DFT results

[PBEsol] tetragonal Sr₂Cu₆P₅ (#139): shear modulus = 57 GPa, Young's modulus = 146 GPa
[r2SCAN] orthorhombic Sr₂Sc₂O₅ (#46): shear modulus = 58 GPa, Young's modulus = 150 GPa
[r2SCAN+rVV10] Sb8Se3 (R-3m): shear modulus = 24 GPa, Young's modulus = 59 GPa
[r2SCAN+U] monoclinic SrMnF₅ (#15): shear modulus = 21 GPa, Young's modulus = 58 GPa
[r2SCAN] B2 MnNi (Pm-3m): shear modulus = 70 GPa, Young's modulus = 181 GPa
[r2SCAN] tetragonal Mg₃Al (#139), non-spin-polarized: shear modulus = 27.2 GPa, Young's modulus = 68.8 GPa
[r2SCAN] orthorhombic HfTi₂N (#65): shear modulus = 102 GPa, Young's modulus = 251 GPa
[r2SCAN+rVV10] orthorhombic K₂Ag₂HfTe₄ (#21): shear modulus = 9 GPa, Young's modulus = 24 GPa